Within HSE06 on r2SCAN geometries, the O atom (of those within 4 Å) whose 1s level changes most at an O vacancy (charge +2) in amorphous In-Ga-Zn-O (In:Ga:Zn = 1:3:6) (remark: such values missed their lab check; a learned potential made the glass; some sites aren't minima in HSE06; most sites include a lasting rearrangement of the glass) is found to have a size of the quadrupole coupling C_Q of ¹⁷O (mean over the 3 sites where it's bonded to 1 Ga and 2 Zn) of 4.49 MHz, a size of the quadrupole coupling C_Q of ¹⁷O (mean over the 6 sites where it's bonded to 1 Ga and 3 Zn) of 2.60 MHz, a size of the quadrupole coupling C_Q of ¹⁷O (mean over the 4 sites where it's bonded to 1 In, 1 Ga and 1 Zn) of 4.88 MHz, a size of the quadrupole coupling C_Q of ¹⁷O (mean over the 7 sites where it's bonded to 1 In, 1 Ga and 2 Zn) of 2.71 MHz, a size of the quadrupole coupling C_Q of ¹⁷O (mean over the 3 sites where it's bonded to 1 In and 3 Zn) of 2.21 MHz and a size of the quadrupole coupling C_Q of ¹⁷O (mean over the 3 sites where it's bonded to 4 Zn) of 2.54 MHz.